Simulation summary

crystal & space group & system & expt. & functional & remark & computed bandgap [eV] \\
\hline
Fe2Ir & C2/m & (100) surface, 4.2 Å film & - & HSE06 & - & 0.00 \\
HfSnZnN & Cmcm, orthorhombic & - & - & optB86b-vdW & - & 0.00 \\
Ti$_{3}$RuZn$_{2}$ & - & (101) slab, about 9 Å thick ({310} on the underlying cubic axes) & - & HSE12s & - & 0.00 \\
NbPtSi$_{2}$ & P4/nmm, tetragonal & - & - & PBEsol & - & 0.00 \\
RuCo$_{2}$Al & Fm$\bar{3}$m, cubic & - & - & LDA & - & 0.00 \\
Mg$_{2}$GeSi$_{2}$O$_{8}$ & C2/m, monoclinic & (001) surface, 15.2 Å film & - & MS1 & - & 3.05 \\
YRhIn & P-62m & - & - & PBEsol & - & 0.00 \\
Hf$_{7}$CrZn$_{4}$N$_{4}$ & Cm, monoclinic & - & - & HSE06 & - & 0.00 \\
CaHOF & Pmn2$_{1}$, orthorhombic & - & - & HSE06 & - & 6.91 \\
NbSn$_{2}$ & I4/mmm, tetragonal & (001) surface, 9.3 Å film & bulk NbSn2 (Fddd): band gap 0 eV (a metal, no gap) & r2SCAN & - & 0.00 \\
GaP (gallium phosphide) & R$\bar{3}$m, rhombohedral & - & GaP (phase not stated): band gap 2.24 eV (indirect, fundamental absorption edge) & HSE06 & - & 1.44 \\
Hg2Zn4S2TeSe3 & Cm & - & - & HSE06 & - & 1.01 \\
Fe$_{5}$Co$_{3}$PdNi & P4mm, tetragonal & (110) surface, 3.8 Å film & - & PBEsol & - & 0.00 \\
Zr$_{3}$SSe$_{3}$Te$_{2}$ & Cm, monoclinic & - & - & HSE03 & - & 0.19 \\
MgHN & Ama2, orthorhombic & - & - & HSE06 & - & 3.94 \\
Cd3Zn2Se3Te2 & Cm & - & - & HSE06 & - & 1.33 \\
SrZrO$_{3}$ (strontium zirconate) & C2/c, monoclinic & (110) surface, 11.1 Å film & - & PBEsol & - & 2.38 \\
Zr$_{2}$TaFe & - & (110) slab, about 9 Å thick, with Mn for the outermost Fe & - & HSE06 & - & 0.00 \\
SrPtZn & P4/nmm, tetragonal & (100) surface, 10.8 Å film & - & PBEsol & - & 0.00 \\
Na$_{2}$LiMoO$_{3}$F$_{3}$ & R3, rhombohedral & - & - & PBEsol0 & - & 6.42 \\
ZrBrCl & P2$_{1}$/m, monoclinic & - & - & HSE03 & - & 0.70 \\
BaPbHgO2Br2 & Cm & (010) surface, 10.3 Å film & - & r2SCAN & - & 3.24 \\
AlIn5Ga2Te2Se6 & Pm & - & - & PBE0 & - & 1.52 \\
L12 TaIr3 & Pm-3m & (311) surface, 7.0 Å film & - & MS-PBEl & - & 0.00 \\
WFe$_{2}$Ni & I$\bar{4}$m2, tetragonal & (100) surface, 3.6 Å film & - & PBEsol+SOC & - & 0.00 \\
Sc2Zn & Pnma & (100) surface, 12.3 Å film & - & HSE06 & - & 0.00 \\
ScGe$_{3}$ & Cmcm, orthorhombic & (001) surface, 3.8 Å film & - & r2SCAN & - & 0.00 \\
Ir$_{3}$Si & I4/mcm, tetragonal & (101) surface, 4.4 Å film & - & r²SCAN+SOC & - & 0.00 \\
FeRh5Ga4 & P4/mmm & (110) surface, 4.2 Å film & - & PBEsol & - & 0.00 \\
Pu$_{2}$TaRh$_{9}$ & P$\bar{3}$m1, trigonal & (0001) surface, 6.8 Å film & - & LDA & - & 0.00 \\
Mg$_{2}$AgInSe$_{4}$ & Cm, monoclinic & (010) surface, 6.4 Å film & - & HSE06 & - & 1.84 \\
Sr2PbO4-type manganese orthogermanate & - & (010) surface, 4.6 Å film & - & r2SCAN & not the ground state & 0.37 \\